Crystal & Symmetry & Functional & ε∞ (r2SCAN) \\
\hline
Cs1 P2 S6 Sc1 & P312 & DFT (r2SCAN) & 4.22 \\
Ca1 Mg3 O4 & Pm-3m & DFT (r2SCAN) & 3.25 \\
Al3 N5 Zn1 Zr1 & R3m & DFT (r2SCAN) & 5.72 \\
ScWN3 & R3c & DFT (r2SCAN) & 11.28 \\
O4 Sb1 Sc1 & P21212 & DFT (r2SCAN) & 4.28 \\
MgSb2(BF4)2F6 & R3 & DFT (r2SCAN) & 2.28 \\
Cl8 K6 Mg1 & I4/mmm & DFT (r2SCAN) & 2.29 \\
Hg1 K1 Sb1 Te3 & P21/c & DFT (r2SCAN) & 9.19 \\